gaseous [Al(NEtMe)3]2 was studied in PBE0-D3(BJ), where its molecular dipole moment equals 0.84 D, its orbital energy of the HOMO equals -5.53 eV, its calculated E<sub>gap</sub> (HOMO-LUMO) equals 5.25 eV, its zero-point vibrational correction equals 1757.9 kJ/mol, its standard absolute molar entropy, 298 K equals 898 J/(mol K) and its harmonic IR peak position of the most intense band equals 1038 cm⁻¹.
Within LAK ΔSCF on r²SCAN geometries, a Ga atom (with a share of the trapped electrons; neighbours O at 1.85, 1.88 and 1.90 Å; nearest metal In at 2.62 Å; 1.63 Å from the defect) at an O vacancy (charge 0; the missing O was bonded to 1 In, 1 Ga and 1 Zn; nearest metals In at 1.6 Å, Ga at 1.6 Å, Zn at 2.7 Å, Zn at 3.1 Å and Ga at 3.4 Å) in amorphous InGaZnO4 (remark: not checked against measurements; a learned potential made the glass) is found to have a Ga 2p XPS binding energy shift vs. the mean over Ga atoms in the defect-free film of -0.79 eV.
Within ωB97M-V//r²SCAN+rVV10, PCl<sub>3</sub> on clean Si(100)-p(2×2) with buckled dimers (coverage 0.85 × 10¹⁴ cm⁻², molecular state) (remark: the same calculation in r2SCAN+rVV10 missed its lab check; at best metastable, as a reacted form is lower in r2SCAN+rVV10) is found to have a ΔE<sub>ads</sub> (negative means binding) of -0.99 eV.
Within rev-vdW-DF2//r²SCAN+rVV10, initially unpassivated TiN(100) with fluorine adsorbed to an areal density of 8.4 atoms/nm² (simulation cell with a 0.71 nm² cross-section parallel to the surface) is found to have a Φ of 6.70 eV and a work function change relative to the unmodified surface of 3.51 eV.
Within HSE06, an adatom of Cu on free-standing monolayer InSe (remark: the same atoms are lower as another defect; such sites, shapes and spins missed their lab check) is found to have a total magnetic moment (spin only) in charge state +1 of 0.0 μ_B, a d<sub>NN</sub>(Cu–Se), q = +1 of 2.40 Å, a height of the Cu atom above the outermost atomic plane (q = +1) of 0.43 Å, a Bader partial charge on the Cu atom, cell charge +1 of 0.38 e, a total magnetic moment (spin only) in charge state 0 of 1 μ_B and a d<sub>NN</sub>(Cu–Se), q = 0 of 2.32 Å.
rutile TiO2 with 1 Y for Ti and 1 Sb for Ti in 8 formula units (lowest arrangement found, stress-free, space group C2/m, the ideal rutile cell's axes a ≤ b) was studied in PBEsol (remark: the same calculation in PBEsol on the r2SCAN+rVV10 structure missed its lab check), where its electronic dielectric constant along a equals 5.85, its electronic dielectric constant ε<sub>∞</sub> along b equals 5.85 and its high-frequency relative permittivity parallel to the c axis equals 6.68.
The reaction OH* + BuSH → SBu* + H2O (BuSH = butanethiol) on amorphous Ta2O5 with 4.7 OH per nm² (1.27 nm² cell) was studied in optB88-vdW//r²SCAN+rVV10 (remark: not checked against measurements; one patch of a glass that a learned potential made; the slab has a lower form), where its reaction energy from the separated reactants to the adsorbed products equals -0.93 eV, its ΔE<sub>r</sub> for non-interacting reactants going to non-interacting products equals -0.19 eV and its E<sub>des</sub> of the gaseous product equals 0.74 eV.
H<sub>2</sub>O on fluorinated wurtzite ZnO(10-10) with 11.9 F/nm² (coverage 0.75 × 10¹⁴ cm⁻², molecular state) was studied in r²SCAN+rVV10 (remark: the surface is metastable, as it has a lower form), where its shortest O-Zn bond length between adsorbate and surface equals 2.03 Å, its minimum H···O distance of the O–H···O hydrogen bonds donated by the adsorbate equals 1.61 Å and its largest change in O–H bond distance upon adsorption equals 0.042 Å.
Within RPBE//r²SCAN+rVV10, the etch step *CuBr + *Br → CuBr2(g) (the Cu is an adatom, and takes Br from the terrace) on Cu(111) with 4.6 Br per nm² on its terrace (0.88 nm² cell) (remark: not checked against measurements; the open-shell product is less sure) is found to have a reaction energy including product desorption of 1.08 eV, a desorption energy of the volatile product of 1.46 eV and an E<sub>des</sub> (from the most stable adsorbed form found) of 1.66 eV.
Within r²SCAN+rVV10, 4L-MoSe<sub>2</sub> in the AbA-BcB-CbC-BcB configuration (site letters run upward through the stack, cations lowercase and anions uppercase) is found to have an interlayer gap d between layers 1 and 2 from the bottom, measured between facing atomic planes of 3.252 Å, an interlayer gap d between layers 2 and 3 from the bottom, measured between facing atomic planes of 3.248 Å and an interlayer gap d between layers 3 and 4 from the bottom, measured between facing atomic planes of 3.255 Å.
the P-on-Mo substitutional defect at a C11b MoSi<sub>2</sub> (112)/[1-10] symmetric tilt boundary (solute coverage 1.22 atoms/nm²) was studied in r²SCAN (remark: not checked against measurements), where its segregation energy from the same sort of site in bulk MoSi<sub>2</sub> (negative if bound) at the most stable site equals -2.63 eV.
an isolated pair of neutral S and Bi atoms (lowest electronic state found, relative to the separate atoms) was studied in scalar-relativistic ωB97M-V (remark: not checked against measurements), where its two-body interaction energy at 0.3 Å separation equals 7811.5 eV, its two-body interaction energy at 0.35 Å separation equals 5286.1 eV, its two-body interaction energy at 0.4 Å separation equals 3688.0 eV, its two-body interaction energy at 0.45 Å separation equals 2633.9 eV, its two-body interaction energy at 0.5 Å separation equals 1927.3 eV and its two-body interaction energy at 0.6 Å separation equals 1104.7 eV.